- atomic nitrogen incorporated interstitially just below the Si-terminated (021) facet of ZrSi2, axes c < a < b, 1.6 N atoms/nm², most stable site 2.58 to 5.16 Å deep: rev-vdW-DF2 maximum host-atom displacement 0.29 Å, host deformation energy 0.74 eV
- subsurface interstitial H under the Mo(110) surface, 1.8 H atoms/nm², most stable site up to 2.15 Å deep: rev-vdW-DF2 maximum host-atom displacement 0.17 Å, host deformation energy 0.29 eV